Computed values

r²SCAN run on Cd1 Se4 Te1 Zn4 (I-4m2, #119) finished: volume = 25 A^3/atom
GGA-PBEsol run on Cs2 F6 Ga1 Rb1 (Fm-3m, #225) finished: volume = 19 A^3/atom
GGA-PBEsol run on Al1 Nb6 Sn1 (Pm-3, #200) finished: volume = 18 A^3/atom
r²SCAN+rVV10 run on Ag1 Al4 Ni3 (P4/mmm, #123) finished: volume = 13 A^3/atom
HSE run on Cl6 K2 Rb1 Ti1 (R-3, #148) finished: volume = 32 A^3/atom
GGA-PBEsol run on Ga3 Hf1 Tl6 Zr2 (Fmmm, #69) finished: volume = 21 A^3/atom
EAM (force field) run on Ti4Ag7Au (I4mm) finished: volume = 17 A^3/atom
SevenNet-l3i5 (machine-learned potential) run on La3ZnN (R-3c) finished: volume = 26 A^3/atom
SevenNet-l3i5 (machine-learned potential) run on Co2 Ge7 Hf4 Ni2 Si1 (Cm, #8) finished: volume = 16 A^3/atom
r²SCAN+D3(BJ) run on AsP5 (Cm) finished: volume = 20 A^3/atom
r²SCAN run on Ga3Al2As2Sb3 (I-4m2) finished: volume = 26 A^3/atom
PET-OMat-S (machine-learned potential) run on CaIn2Ga2 (I4/mmm) finished: volume = 25 A^3/atom
GGA-PBEsol run on Ga2 Ir1 Sc1 (Cmcm, #63) finished: volume = 16 A^3/atom
PET-OMat-S (machine-learned potential) run on Ge2 Ta2 Ti1 Zr1 (Cmcm, #63) finished: volume = 18 A^3/atom
PET-OMat-S (machine-learned potential) run on Cs1 Cu1 S1 (Cmcm, #63) finished: volume = 34 A^3/atom
r²SCAN run on Ag1 Au2 Ba3 Mg6 Pt3 (Fmm2, #42) finished: volume = 24 A^3/atom
GGA-PBEsol run on Mo13 Nb2 Ta1 (P4/mmm, #123) finished: volume = 16 A^3/atom
rVV10 run on Mo3 S4 Se4 W1 (Cm, #8) finished: volume = 20 A^3/atom
SevenNet-l3i5 (machine-learned potential) run on Co1 Fe3 Pd4 (I4/mmm, #139) finished: volume = 14 A^3/atom
PET-MAD-S 1.6 (machine-learned potential) run on Mg2 Sr1 Zn2 (I4/mmm, #139) finished: volume = 24 A^3/atom
HSE run on La3Ag2NiSn3 (P-62m) finished: volume = 25 A^3/atom
MACE-MPA-0 (machine-learned potential) run on C2 N4 Si1 (Pn-3m, #224) finished: volume = 21 A^3/atom
r²SCAN run on Ag3 Ba2 Ge1 In3 Li1 (P-4m2, #115) finished: volume = 26 A^3/atom
PET-OMat-S (machine-learned potential) run on Ag1 V1 Zr1 (P4/nmm, #129) finished: volume = 18 A^3/atom